Simulation summary

CdSbP in C2, No. 5 by r²SCAN+rVV10 → rms displacement at 298 K (P, a) 0.100 Å, rms displacement at 298 K (P, b) 0.103 Å, rms displacement at 298 K (P, c) 0.096 Å
F-43m BeS(100) on Fm-3m PbSe(100) by r²SCAN+rVV10 with HSE06 band edges (remark: this method missed its lab check) → conduction offset (film less substrate) 2.91 eV
SrIrCu2 intermetallic in R3m, No. 160 by r²SCAN → quadrupole coupling size (Ir) 414 MHz, highest NQR line (Ir) 207 MHz
VPdPt intermetallic in Cmcm, No. 63 by r²SCAN → field gradient Vzz (Pt) -8.69 ×10²¹ V/m², field gradient's asymmetry (Pt) 0.25
iron tin fluoride (FeSn2F6) in P-1, No. 2 by r²SCAN+U+rVV10 → rms displacement along one axis at 0 K (Fe) 0.049 Å, rms displacement along one axis at 0 K (Sn) 0.044 Å, rms displacement along one axis at 0 K (F) 0.070 Å
barium gold telluride (BaAu2Te2) in I41/amd, No. 141, 197Au Mössbauer resonance by r²SCAN+rVV10 → quadrupole splitting (Au) -4.61 mm/s, field gradient Vzz (Au) -43.3 ×10²¹ V/m², field gradient's asymmetry (Au) 0.14
barium zinc bismuth arsenide (Ba2ZnBiAs) in P21/m, No. 11 by HSE06 with spin–orbit coupling → undoped Seebeck coefficient (second, 300 K) -18 μV/K
yttrium manganese gallium carbide (YMn2Ga2C) in P4/mmm, No. 123 by r²SCAN with spin–orbit coupling → orbital moments (spins along c, Mn) 0.006 μB, orbital moments (spins along c, Ga) -0.003 μB, orbital moments (spins along a, Mn) 0.008 μB, orbital moments (spins along a, Ga) -0.001 μB
yttrium rhodium tin silicide (Y3Rh9Sn3Si2) in P-62m, No. 189, p-type carriers by r²SCAN with spin–orbit coupling (remark: The undoped crystal's own electrons and holes change the coefficient by 10 μV/K or more up to 10²¹ per cm³ at 300 K, up to 10²¹ at 600 K and up to 10²¹ at 900 K, and the second set's often at heavier doping and lower temperature too. Those values, of which some even have their sign reversed, hang on the overlap, and on giving electrons and holes the same relaxation time. HSE06 gives these bands no gap) → Seebeck coefficient at 900 K (doping 1e+21 per cm³) 7 μV/K
cesium thallium selenide (Cs2Tl2Se3) in C2/m, No. 12 by r²SCAN+rVV10 shifted to the HSE06 gap → onset of direct absorption at 10 per μm 1.16 eV, efficiency of an ideal solar cell 0.5 μm thick by direct absorption 16.2 %
Sr8AsN4 in F-43m, No. 216 by r²SCAN+rVV10 → energy above hull 108 meV/atom, cohesive energy 3.69 eV/atom, density 3.83 g/cm³
ZrFeP in P4/nmm by r²SCAN with spin–orbit coupling → magnetic anisotropy constant -1.39 MJ/m³, magnetic anisotropy energy -0.39 meV per magnetic atom
Na3Ag3HgF8 in R-3m by r²SCAN → field gradient's asymmetry (Na) 0.10
Ba2AgAu intermetallic in P21/m, No. 11, 197Au Mössbauer resonance by r²SCAN → quadrupole splitting (Au) 1.10 mm/s, field gradient Vzz (Au) 10.3 ×10²¹ V/m², field gradient's asymmetry (Au) 0.21
CaLa3Ir in P21 by r²SCAN → quadrupole coupling size (Ir) 502 MHz, highest NQR line (Ir) 272 MHz
magnesium vanadium oxide (MgV5O12) in P1, No. 1 by r²SCAN+U → rms displacement at 298 K (O, a) 0.111 Å, rms displacement at 298 K (O, b) 0.118 Å, rms displacement at 298 K (O, c) 0.117 Å
zirconium titanium oxide (Zr5Ti7O24) in Pc, No. 7, titanium antisite on the zirconium site (Ti_Zr), 2a position (0, 0.08, 0), optimal growth conditions for forming this defect by r²SCAN with HSE06 band edges (remark: Its formation energy is below zero at every Fermi level, so either the crystal takes up this defect in bulk, or a competing phase that would limit it isn't listed) → formation energy with Fermi level in mid gap -0.42 eV
monoclinic HfO2 in P21/c, No. 14, substitutional manganese impurity at the hafnium site (Mn_Hf), at the defect's most favorable μ limit by r²SCAN with HSE06 band edges → formation energy with Fermi level at valence band top (charge +3) 0.69 eV
NiPt3Zn2 in P4/mmm by r²SCAN with spin–orbit coupling → orbital moments (spins along c, Ni) -0.001 μB, orbital moments (spins along a, Ni) 0.045 μB
amorphous HfAl2O5, interstitial N by HSE (remark: this method missed its lab check; a learned potential made the glass) → standard deviation over sites of the vertical level above valence band (charge -2 to -1) 0.36 eV
LiNbO3-type ZnTiO3 in R3c, Zn vacancy by r²SCAN with HSE06 band edges → unpaired electrons (charge +1) 1, unpaired electrons (charge 0) 0.00
potassium silver ruthenium oxide (KAgRu2O8) in C2/m, No. 12 by r²SCAN → spin wave stiffness 161 meV Å², exchange stiffness 0.69 pJ/m
Mn6OF11 in C2, No. 5 by r²SCAN+U shifted to the HSE06 gap → direct absorption at 589 nm 6.3 per μm
Ni7Pt2Cu intermetallic in P-1, No. 2 by r²SCAN with spin–orbit coupling → magnetic anisotropy constant 5.62 MJ/m³, magnetic anisotropy energy 0.59 meV per magnetic atom, magnetic anisotropy field 24 T, magnetic hardness parameter 4.52, bound on the energy product 69 kJ/m³